{"formula": "methyl-terminated amorphous SiO2 with residual OH (2.8 Si-CH3 and 1.4 OH per nm²), a model of SiOCH", "case": "reaction C4H11O3Si* + H* → C4H10 + H2O3Si* at a full inhibitor layer of butyltrihydroxysilane (bound by Si(nBu)(OH)3 → SiC4H11O3* + H*; 2.8 per nm²), simulation cell cross-section 1.45 nm²", "xc": "transition-state theory on optB88-vdW//r2SCAN+rVV10", "remark": "r2SCAN+rVV10 missed its lab check on layers' densities and losses; one patch of a glass that a learned potential made; the slab may have a lower form", "log10(net TOF / s⁻¹) at 150 °C, without competing reactions": -16.8, "log10(net TOF / s⁻¹) at 250 °C, without competing reactions": -11.1, "log10(net TOF / s⁻¹) at 350 °C, without competing reactions": -7.3, "log10(net TOF / s⁻¹) at 450 °C, without competing reactions": -4.5}
{"formula": "Ge dangling bond back-bonded to three Ge atoms near the GeO2/Ge(001) interface (model 2)", "case": "2.3 Å on the germanium side of interface no. 1", "xc": "HSE06 hybrid DFT", "remark": "one site in one model; this method failed its lab check on Si and SiC", "effective correlation energy U for defect charge q = 0 [eV]": 0.22}
{"formula": "Mo3Al", "sg": "Pm-3n", "case": "O interstitial defect (O_i)", "xc": "LAK + defect scattering theory", "remark": "not checked against measurements", "residual resistivity per atomic percent in the dilute limit [μΩ cm per at.%]": 25.5}
{"formula": "reaction of [Zn(H2O)6]²⁺ with C3H6NO3⁻ in water to give [Zn(C3H6NO3)(H2O)4]⁺ and 2 H2O", "case": "ligand, in any protonation state: L-serinate", "xc": "ωB97M-V/C-PCM//B3LYP-D4 with no outer waters", "remark": "the same calculation in ωB97M-V/SMD missed its lab check", "binding constant expressed as log10 K at 25 °C": 15.3}
{"formula": "otherwise clean Si(001)-(2×1) with rebonded SB step edges", "case": "reaction Cl* + H* → HCl(g) (recombinative desorption) at two neighbouring rebonded atoms at a step's foot (Si-Cl and Ge-H), periodic surface cell, 4.73 nm²", "xc": "rev-vdW-DF2//r2SCAN+rVV10", "remark": "not checked against measurements; a structure isn't fully relaxed; the steps were kept buckled, though a level form with spins is lower in some methods", "reaction energy including product desorption [eV]": 2.27}
{"formula": "unpassivated silicon (100) in the p(2×2) tilted-dimer structure", "case": "Cl atom (bonded to Si) of intact adsorbed SiMe2Cl2, adsorption density 0.85 nm⁻²", "xc": "r2SCAN+rVV10", "remark": "at best metastable, as a reacted form is lower", "Cl-Si bond distance [Å]": 2.05, "height along the surface normal, measured from the adsorbate-free slab's topmost heavy atom [Å]": 4.8}
{"formula": "the aqueous conversion of [MoF4(H2O)2] (octahedral, triplet) to [MoF4(H2O)2] (octahedral, singlet)", "xc": "PBE0-D3(BJ)/SMD//B3LYP-D4 with no outer waters", "remark": "not checked against measurements; a structure keeps a stray imaginary mode", "standard ΔG at 25 °C [kJ/mol]": 85.0}
{"formula": "rutile SnO2", "case": "Sn monovacancy (V_Sn), charge -1, spin 1/2, about C1 symmetry, nucleus: Sn with 6 O at 2.00 to 2.26 Å, 3.07 Å from the atom with the most spin", "xc": "HSE06 hybrid DFT", "remark": "the state is in doubt; the isotropic part lacks core polarization", "isotropic ¹¹⁹Sn hyperfine coupling constant A_iso [MHz]": 50.8, "¹¹⁹Sn dipolar hyperfine coupling T (A∥ = a_iso + 2T) [MHz]": -2.25}
{"formula": "amorphous HfO2 film surface with an areal OH density of 6.7/nm²", "case": "reaction O-H* + Hf(MeCp)2Me(OMe) → O-Hf(MeCp)2(OMe)* + CH4 (Hf(MeCp)2Me(OMe) = methoxo(methyl)bis(methylcyclopentadienyl)hafnium) at a full inhibitor layer of (dimethylamino)trimethylsilane (bound by SiMe3(NMe2) + H* → SiC3H9* + C2H7N; 2.5 per nm²), less one molecule per cell,, in-plane cell area 1.19 nm², pressure of the gas 10 Pa", "xc": "transition-state theory on r2SCAN+rVV10", "remark": "not checked against measurements; a spectator ligand has slipped on or left its metal; an unconfirmed saddle; one patch of a glass that a learned potential made; with estimated vibrations", "Arrhenius activation energy of the reaction from the adsorbed state at 250 °C [eV]": 1.42, "log10 A (s⁻¹), reaction from the adsorbed state, 250 °C": 10.5, "log10 of the surface reaction rate constant relative to the adsorbed state, k in s⁻¹, T = 250 °C": -3.2, "decadic logarithm of the reverse reaction rate constant, k in s⁻¹, at 250 °C": -3.3, "log10 γ (γ = reaction probability per collision) at 250 °C": -12.2}
{"formula": "gaseous Pt(CO)2", "xc": "PBE0-D3(BJ)", "Pt-C bond length (central atom to ligand) [Å]": 1.888, "intrinsic atomic orbital charge on the central Pt [e]": 0.01, "Q_Bader of the central Pt [e]": 0.11}
{"formula": "the aqueous cleavage of the Si-F bond of SiF3-F by H3PO4", "case": "3 further explicit waters, etchant at 1 mol/L, associative path", "xc": "ωB97M-V/C-PCM//B3LYP-D4", "remark": "this method missed its lab check", "ΔG of the product complex vs. separated reactants (25 °C) [kJ/mol]": 25.7}
{"formula": "reaction of AlH(CH3)2 with CH3OH to form AlH(CH3O)(CH3) and CH4 in the gas phase", "xc": "transition-state theory with Eckart tunneling on ωB97M-V//ωB97X-D3(BJ)", "remark": "this method missed its lab check on rates; overstated, as the saddle lies below the reactants", "log10 of the ratio of reaction rate to collision rate at 100 °C in the high-pressure limit": -2.8, "log10 of the ratio of reaction rate to collision rate at 200 °C in the high-pressure limit": -3.3, "log10 of the ratio of reaction rate to collision rate at 300 °C in the high-pressure limit": -3.6, "log10 of the ratio of reaction rate to collision rate at 400 °C in the high-pressure limit": -3.7}
{"formula": "adsorbate-free Ru(0001)", "case": "surface Ru atom (bonded to 9 Ru, and to O of the adsorbate; 0.1 Å above the adsorbate-free surface's top heavy atom; one of 2 alike) beside the adsorbed product of the step MoO2Cl2 → MoO2Cl* + Cl*, adsorption density 0.99 nm⁻²", "xc": "r2SCAN on r2SCAN+rVV10 geometries", "remark": "the product may have lower forms", "Bader effective charge of ruthenium in the ground state [e]": 0.17, "Bader charge on Ru in the core-hole state, including the charge of the hole [e]": -0.14}
{"formula": "SiH2I2* on Si-terminated t-MoSi2(112)", "xc": "optB88-vdW//rev-vdW-DF2", "remark": "the same calculation in rev-vdW-DF2 missed its lab check", "ΔE_ads (negative for stable adsorption) [eV]": -0.71, "E_f [HI(g)/SiH4(g)/H2(g) reference] [eV]": -2.07}
{"formula": "pristine RuAl(110)", "case": "F atom (in F4W; bonded to W, and to Al of the surface) of reacted WF6 (split into F4W (on Al and Ru) and 2 × F (on Al and Ru)), adsorption density 1.00 nm⁻²", "xc": "RPBE ΔSCF on r2SCAN+rVV10 geometries", "remark": "not checked against measurements; other products may be lower", "F 1s core-electron binding energy shift (ΔCEBE) relative to F bound to W in an isolated WF6 molecule once the adsorbate-free substrate's work function is added [eV]": -3.45}
{"formula": "InGaZnO4", "sg": "P2/m", "case": "Sn on Ga's site next to interstitial O, Ga and Zn ordered in rows, charge -1, atom: Zn with 6 O at 1.88 to 2.30 Å, 1.9 Å from the defect", "xc": "HSE06 ΔSCF on r2SCAN geometries", "remark": "such values missed their lab check, which had only other elements", "Zn 2p XPS chemical shift relative to the defect-free host [eV]": -0.88}
{"formula": "electron-induced heterolytic cleavage HNO → NH⁺ + O⁻ in the gas phase", "xc": "r2SCAN-D4//ωB97X-D3(BJ)", "remark": "not checked against measurements; a ground state's spin is unsure", "reaction threshold energy from thermochemistry at 0 K [eV]": 17.06}
{"formula": "the reaction SiCl2SiCl3* → SiCl3* + SiCl2* on Si-terminated C49-TiSi2(021) (axes a < c < b)", "xc": "harmonic transition-state theory on r2SCAN+rVV10//rev-vdW-DF2", "remark": "the same calculation in rev-vdW-DF2 missed its lab check on barriers", "log10 of the forward rate coefficient in s⁻¹ at 200 °C": 4.9, "log10 of the forward rate coefficient in s⁻¹ at 300 °C": 6.2, "log10 of the forward rate coefficient in s⁻¹ at 400 °C": 7.2, "lg(k_rev/s⁻¹) at 300 °C, site-normalised, unit coverages": -0.2}
{"formula": "adsorption of Pd(acac)2 on hydroxylated α-Al2O3(0001) carrying 15.3 bridging OH per nm²", "case": "molecular adsorbate, areal density 0.73 nm⁻²", "xc": "r2SCAN+rVV10", "remark": "not checked against measurements", "binding energy to the surface (negative if bound) [eV]": -1.65}
{"formula": "N2O adsorbed on hydroxylated m-ZrO2(-111), 4.5 bridging OH nm⁻²", "case": "molecular adsorbate, areal density 0.75 nm⁻²", "xc": "r2SCAN+rVV10", "deformation energy of the surface [eV]": 0.02, "adsorbate deformation energy [eV]": 0.01, "interaction energy of the deformed adsorbate and surface [eV]": -0.51, "non-local van der Waals contribution to the adsorption energy [eV]": -0.18, "change in zero-point energy upon adsorption [eV]": 0.03, "highest harmonic vibrational frequency of the adsorbate [cm^-1]": 2359}
{"formula": "gas-phase formation of MoO2(C2H5)Br and Zn(C2H5)Br from MoO2Br2 and Zn(C2H5)2 via ligand exchange", "xc": "transition-state theory with Eckart tunneling on PW6B95-D3(BJ)//ωB97X-D3(BJ)", "remark": "not checked against measurements", "log₁₀[k∞(100 °C)/(cm³ molec⁻¹ s⁻¹)]": -15.9, "log₁₀[k∞(200 °C)/(cm³ molec⁻¹ s⁻¹)]": -15.9, "log₁₀[k∞(300 °C)/(cm³ molec⁻¹ s⁻¹)]": -15.9, "log₁₀[k∞(400 °C)/(cm³ molec⁻¹ s⁻¹)]": -15.9}
{"formula": "Be and Ge co-doped wurtzite AlN (8.33% and 8.33% of cation sites, respectively)", "case": "unstressed single-domain crystal, disorder represented by a single Al40Be4Ge4N48 quasirandom cell", "xc": "DFT-LDA", "remark": "the same calculation in r2SCAN+rVV10 missed its lab check", "piezoelectric tensor component d33 [pm/V]": 5.7, "piezoelectric tensor component d31 [pm/V]": -2.3, "piezoelectric tensor component d15 [pm/V]": -2.9, "effective piezoelectric coefficient d33,f of a clamped film along c [pm/V]": 4.29}
{"formula": "amorphous In-Ga-Zn oxide (In:Ga:Zn = 5:1:6)", "case": "O atom (bonded to 1 Ga and 3 Zn; 3.42 Å from the defect) at interstitial H (charge -1; as a hydroxyl; nearest metals In at 2.6 Å, In at 2.7 Å, In at 2.7 Å, Zn at 2.8 Å and Ga at 2.9 Å)", "xc": "r2SCAN meta-GGA", "remark": "not checked against measurements; a learned potential made the glass; metals trap two of the electrons, and in HSE06 such forms are almost never as stable as charge +1; includes a lasting rearrangement of the glass; without the cell's charged background, about 0.2 eV higher per unit of positive charge; with the core hole its sign may differ", "initial-state O 1s core-level binding energy shift relative to the O average in the defect-free film [eV]": 0.12, "initial-state contribution to the O 1s binding energy shift, referenced to the same atom with no defect present [eV]": 0.14}
{"formula": "As substituting for Si at the coincidence interface of C54 TiSi2(001) with Si-terminated 3C-SiC(111)", "case": "solute coverage of one atom per 0.59 nm², surface unit cells matched 3:7, relative rotation 10.7°, 1.6% and 1% strain on SiC, a < b < c setting", "xc": "DFT (PBEsol)", "remark": "the same calculation in r2SCAN missed its lab check; an idealized interface, with no sites tried inside the SiC", "effect of solute on work of separation, per solute atom, Rice-Wang (positive = cohesion-enhancing, negative = embrittling), TiSi2-side fracture surface carrying the solute [eV]": -0.73}
{"formula": "gas-phase reaction TaBr5 → TaBr4 + Br", "xc": "ωB97M-V//PBE0-D3(BJ)", "bond strength as the dissociation enthalpy at T = 298 K [kJ/mol]": 248.7, "Gibbs free energy of reaction at 298 K and 1 bar [kJ/mol]": 205, "Gibbs free energy of reaction at 500 K and 1 bar [kJ/mol]": 176, "Gibbs free energy of reaction at 700 K and 1 bar [kJ/mol]": 148}
{"formula": "gas-phase reaction Pt(CO)3(PF3) → Pt(CO)2(PF3) + CO", "xc": "PBE0-D3(BJ)", "reactant Pt-C distance to the leaving group [Å]": 1.949, "total Wiberg-Mayer bond order to the leaving ligand": 0.67, "relaxed force constant (1/compliance constant) of the scissile bond [N/m]": 224, "Q_Bader(L), L = leaving ligand, reactant geometry [e]": -0.08, "vertical electronic dissociation energy (unrelaxed fragments) [kJ/mol]": 166}
{"formula": "amorphous InGaZnO_x (In/Ga/Zn molar ratio 4/1/1)", "case": "O atom (bonded to 3 In; to 4 In without the defect; 1.87 Å from the defect) at an O vacancy (charge +2; the missing O was bonded to 2 In and 1 Ga; nearest metals In at 2.1 Å, In at 2.2 Å, Ga at 2.2 Å, In at 3.2 Å and In at 3.9 Å)", "xc": "HSE06 on r2SCAN geometries", "remark": "such values missed their lab check; a learned potential made the glass", "NQCC C_Q for ¹⁷O [MHz]": 6.58}
{"formula": "polar orthorhombic (Pca21) HfO2 with uncompensated vacancies on 6.25% of the O sites", "case": "stress-free, Hf32O60 cell, single domain, axis 1 the long one and 3 along the polarization as counted from fluorite", "xc": "DFT-LDA", "remark": "not checked against measurements", "elastic stiffness C11 [GPa]": 407, "elastic stiffness C22 [GPa]": 378, "elastic stiffness C33 [GPa]": 314, "elastic stiffness C23 [GPa]": 115, "elastic stiffness C13 [GPa]": 119, "elastic stiffness C12 [GPa]": 160}
{"formula": "near-interface O vacancy in SiO2/Si3N4", "case": "distance from interface 1 into the amorphous Si3N4: 0.2 Å", "xc": "HISS", "remark": "one site in one model; shallow levels aren't counted; the carrier is trapped on other atoms nearby; the defect moves or rebonds away from this site", "thermodynamically stable charge state with EF at the valence band maximum of amorphous Si3N4 [e]": 2, "q at EF = E_CBM of amorphous Si3N4 [e]": -1}
{"formula": "4H-SiC", "case": "vanadium-on-Si substitution paired with a Si antisite on the C site, 4H polytype, charge +2, Cs symmetry, local vibrational mode: the 3rd highest of 5, mostly of atoms other than the defect's Si, in a phonon gap", "xc": "r2SCAN meta-GGA", "kinetic energy fraction of the mode localized on the larger contributor of the 2 C neighbors at 1.92 Å from the defect Si": 0.21, "squared amplitude of the normalized mass-weighted eigenvector on a nearby C atom (larger value of 2 such atoms)": 0.19, "fraction of the mode's kinetic energy on a C atom 1.92 Å from the defect's Si atom (smaller fraction of 2 such atoms)": 0.15, "squared amplitude of the normalized mass-weighted eigenvector on a nearby C atom (smaller value of 2 such atoms)": 0.11}
{"formula": "gas-phase reaction Cl2 → 2 Cl", "xc": "a collision-limit estimate on ωB97M(2)//PBE0-D3(BJ) with Lindemann falloff", "remark": "not checked against measurements", "log10 of the upper-bound rate coefficient in s⁻¹ (300 °C, 100 Pa N2 buffer gas)": -14.1}
{"formula": "Mo5Si3", "sg": "I4/mcm", "case": "off-center substitutional Cl at the Mo site, Mo site, Wyckoff 4b", "xc": "DFT (PBEsol)", "remark": "not checked against measurements", "relative formation energy of Cl (most stable site = 0) under extreme Mo-rich conditions, at which a native defect forms at no energy cost [eV]": 1.15, "relative formation energy of Cl (most stable site = 0) under extreme Si-rich conditions, at which a native defect forms at no energy cost [eV]": 0.00, "relative formation energy of Cl (most stable site = 0) at chemical potentials midway between the two limits [eV]": 0.00}